{"formula": "VNb2CN2", "sg": "C2, no. 5", "case": "on the lattice of TaNb2CN2", "xc": "PBEsol", "mean distance to the closest neighbouring atom [angstrom]": 2.207, "average distance from the V site to its 6 nearest neighbors [angstrom]": 2.222}
{"formula": "Zn2SeTe", "sg": "C2/m, no. 12", "xc": "rev-vdW-DF2", "ΔEf [eV/atom]": -0.2}
{"formula": "Ba3SrZr2Sn2O12", "sg": "I4mm, no. 107", "xc": "PBEsol", "a-axis length [angstrom]": 5.868, "lattice constant c [angstrom]": 16.46, "density ρ [g/cm³]": 6.513, "mean distance to the closest neighbouring atom [angstrom]": 2.223}
{"formula": "MoCrO5S", "sg": "Pm, no. 6", "xc": "PBE+D3(BJ)", "volume per atom [Å³ per atom]": 17}
{"formula": "Cd2SeSO8", "sg": "Amm2, no. 38", "xc": "MACE-MPA-0 (machine-learned potential)", "minimum optical phonon frequency ω_min at the Γ point (imaginary modes negative) [cm-1]": 52.68}
{"formula": "PdIr3Ge4", "sg": "Pm, no. 6", "xc": "PBE", "density ρ [g/cm³]": 12.53, "mean distance to the closest neighbouring atom [angstrom]": 2.495, "a-axis length [angstrom]": 5.633, "b-axis lattice constant [angstrom]": 3.607, "lattice constant c [angstrom]": 6.349, "conventional unit-cell parameter β [deg]": 90.37}
{"formula": "ScInAlN3", "sg": "P3m1, no. 156", "case": "-2.25% biaxial strain in the (10-10) plane", "xc": "WC", "calculated VBM–CBM gap [eV]": 1.6}
{"formula": "tetragonal PbTiO3", "xc": "rev-vdW-DF2", "bulk modulus B [GPa]": 81, "measured": "bulk modulus = 81.56 GPa"}
{"formula": "Mg2GeSiO6", "sg": "R3", "xc": "SevenNet-0+D3(BJ) (machine-learned potential)", "ΔEf [eV/atom]": -2.5}
{"formula": "8H-SiC", "sg": "P6_3mc, no. 186", "case": "+1.6% biaxial strain in the (0001) plane, other dimensions held", "xc": "PBE+D3", "hole effective mass (harmonic mean over directions) [m_0]": 0.504, "measured": "unstrained SiC (α, hexagonal, P63mc): hole mass = 1 m_e"}
{"formula": "MgGeV2O8", "sg": "Amm2", "case": "on the lattice of MgSiV2O8", "xc": "PBE", "calculated VBM–CBM gap [eV]": 0.8}
{"formula": "KAgSeO6", "sg": "P312", "case": "at 12 GPa", "xc": "mBJ", "calculated VBM–CBM gap [eV]": 1.9}
{"formula": "B3 ZnO", "case": "-3% biaxial strain in the (110) plane", "xc": "WC", "E(ε) − E(0) [meV/atom]": 13.91, "avg. in-plane stress (+ = tension) [GPa]": -6.061}
{"formula": "Al2ScN3", "sg": "P3m1", "case": "+3% uniaxial strain along [1-100]", "xc": "AM05", "calculated direct band gap [eV]": 3.069}
{"formula": "SnGeSe2", "case": "sheet, +1.2% biaxial strain in its plane", "xc": "rev-vdW-DF2", "hole effective mass (harmonic mean over directions) [m_0]": 0.310, "E(ε) − E(0) [meV/atom]": 1.867, "average in-plane stress (tensile positive) [N/m]": 1.094}
{"formula": "PdNi4", "sg": "R-3m", "case": "spins ferromagnetic", "xc": "PBEsol", "ΔEf [eV/atom]": 0.1}
{"formula": "Ti4AlSiC2", "sg": "Pm, no. 6", "xc": "PBE", "volume per atom [Å³ per atom]": 14}
{"formula": "BiScO3", "sg": "P4mm, no. 99", "case": "at 5 GPa", "xc": "PBE", "average electronic part of the relative permittivity": 6.211, "static refractive index n(0) averaged over directions": 2.492, "birefringence Δn (ne − no)": -0.252}
{"formula": "Sn2PtS5Se", "sg": "P3m1", "case": "-0.5% uniaxial strain along [0001]", "xc": "PET-OMat-S+D3(BJ) (machine-learned potential)", "volume per atom [Å³ per atom]": 21}
{"formula": "HgZnS2", "sg": "R3m, no. 160", "xc": "GLLB-SC", "calculated VBM–CBM gap [eV]": 1.3}
{"formula": "SnSi2Ge3", "sg": "I-4m2, no. 119", "xc": "PBE", "ΔEf [eV/atom]": 0.1}
{"formula": "wurtzite CdS", "sg": "P63mc", "xc": "HSE06@PBE", "calculated VBM–CBM gap [eV]": 2.2, "measured": "band gap = 2.4 eV (bulk)"}
{"formula": "W2Nb2S3Se5", "sg": "Pm, no. 6", "xc": "GFN1-xTB (tight binding)", "volume per atom [Å³ per atom]": 17}
{"formula": "MoSSe", "sg": "P63mc", "case": "+1.5% biaxial strain in the (0001) plane", "xc": "GFN1-xTB (tight binding)", "remark": "doubtful: it relaxed to a cell whose proportions differ from the given one's by over 8%", "E(ε) − E(0) [meV/atom]": 4.439, "avg. in-plane stress (+ = tension) [GPa]": 2.443}
{"formula": "NiO", "sg": "P42/mmc", "xc": "PBEsol", "minimum optical phonon frequency ω_min at the Γ point (imaginary modes negative) [cm-1]": 216.3}
{"formula": "Pb2GaTaN4", "sg": "P4mm, no. 99", "case": "at 3 GPa", "xc": "HSE06@PBE", "calculated VBM–CBM gap [eV]": 1.0}
{"formula": "Na2Ba6BiSbO12", "sg": "R-3", "xc": "MACE-MPA-0+D3(BJ) (machine-learned potential)", "ΔEf [eV/atom]": -2.4}
{"formula": "YScO3", "sg": "P3m1, no. 156", "case": "on the lattice of LaScO3", "xc": "PBEsol", "average electron effective mass [m_0]": 0.96}
{"formula": "Al4As3P", "sg": "P-43m, no. 215", "xc": "LDA", "volume per atom [Å³ per atom]": 22}
{"formula": "BaZrIn6", "sg": "P4/mmm, no. 123", "xc": "revPBE", "volume per atom [Å³ per atom]": 28}
{"formula": "CrMoO6", "case": "ultrathin sheet", "xc": "LDA+U", "remark": "doubtful", "CBM depth below vacuum [eV]": 7.7}
{"formula": "Na2Be2AsSb", "sg": "P-6m2", "xc": "PBE0@PBE", "calculated VBM–CBM gap [eV]": 2.0}